When Y₃N₂ (space group Fddd, #70) is calculated with r²SCAN+D4, the formation energy is -1.57 eV/atom.
We ran r2SCAN meta-GGA on the (112) surface of ThNiSi (space group I41md) (no spin) and found that its surface energy is 1.41 J/m2.
We ran r2SCAN meta-GGA on a Ti₃SnC₂ MAX phase(101̄2) slab (space group P6₃/mmc, #194) and found that its work function is 3.45 eV.
We ran r²SCAN+U+rVV10 on NiS₂O₆F₂ (space group P3̄, #147) and found that its volume is 12.6 Å³/atom.
We ran HSE06 hybrid DFT on MnBe₁₅Sn₁₆P₃₂ (space group P4̄, #81) and found that its calculated band gap is 1.44 eV.
When a Ba₂YGaTe₅(010) slab (space group Cmc2₁, #36) is calculated with r²SCAN+rVV10, the ionization energy is 4.99 eV.
When LaSc₇In₈Se₁₆ (space group C2/m, #12) is calculated with r2SCAN meta-GGA, the density is 5.19 g/cm³, the energy above competing phases is 60 meV/atom and the cohesive energy is 4.24 eV/atom.
When a gamma-Li₈Ag₅(100) slab is calculated with r2SCAN meta-GGA, the work function is 3.11 eV.
We ran r²SCAN+rVV10 on Cu₆ZnGe (space group P6̄m2, #187) and found that its bulk modulus is 155 GPa.
We ran r2SCAN meta-GGA on the (11-20) surface of Zr3Cu4Ge2 (space group P-62m) (remark: on the Zr2Cu side of (11−20), O next to Zr, H to Cu and Zr) and found that its barrier to splitting adsorbed H2O in r2SCAN is 0.24 eV, its energy of H2O's fragments side by side in r2SCAN is -2.75 eV and its transition-state energy for splitting H2O in r2SCAN is -0.953 eV.
We ran r²SCAN+rVV10 on the (11-21) surface of Hg4CdS5 (space group P3m1) and found that its surface energy is 0.40 J/m2.
When Sc2BiTe (space group Pbcm) is calculated with r2SCAN meta-GGA, the volume is 26.8 Å³/atom.
We ran r2SCAN meta-GGA on the (201) surface of Ag3BiSe4 (space group C2/m) and found that its surface energy is 0.38 J/m2.
We ran r2SCAN meta-GGA on the (150) surface of Fe5Co (space group Cmmm) and found that its work function is 3.97 eV.
We ran r2SCAN meta-GGA on Ca₅Rh₂ (space group C2/c, #15) and found that its volume is 28.1 Å³/atom.
We ran r2SCAN meta-GGA on B2 HfCo and found that its density is 12.39 g/cm³, its energy above competing phases is -169 meV/atom, its cohesive energy is 5.96 eV/atom and its states at Fermi level is 0.38 per eV per atom.
When BeCdGe₂P₄ (space group I4̄, #82) is calculated with r2SCAN meta-GGA, the electronic permittivity behind the polarons is 10.39, the static permittivity behind the polarons is 12.1 and the mean energy of the longitudinal polar phonons is 46 meV.
When AgNb₈Mo₃O₃₀(O₂) (space group P1, #1) is calculated with HSE06 hybrid DFT, the calculated band gap is 1.90 eV.
When ErNiGeH (space group P3̄m1, #164) is calculated with r2SCAN meta-GGA, the density is 8.84 g/cm³, the energy above competing phases is 49 meV/atom and the states at Fermi level is 0.48 per eV per atom.
We ran G0W0 from r²SCAN on Y₅ScN₆ (space group C2/m, #12) and found that its calculated band gap by G0W0 is 1.12 eV.
When a Zn₈GeSi₇Sb₁₆(101) slab (space group I4̄, #82) is calculated with r2SCAN meta-GGA (remark: may be polar), the surface energy is 0.67 J/m2.
We ran r2SCAN meta-GGA on Be₂Sn₂As₃P (space group C2, #5) (element: Sn) and found that its range of the isomer shifts of ¹¹⁹Sn's sites is 0.00 mm/s and its quadrupole splitting of ¹¹⁹Sn is 0.13 mm/s.
When LiScSiO₄ (space group Pnma, #62) is calculated with r2SCAN meta-GGA, the density is 3.20 g/cm³, the energy above competing phases is -14 meV/atom and the cohesive energy is 6.32 eV/atom.
When the dilute limit of Zn doping in Hf₃Si₂ (space group P4/mbm, #127) is calculated with r2SCAN meta-GGA, the heat of solution of Zn is 0.26 eV, the heat of solution of Zn at saturation is 0.44 eV, the change of volume by one atom of Zn is 2.1 Å³ and the binding energy of Zn with a vacancy is -0.18 eV.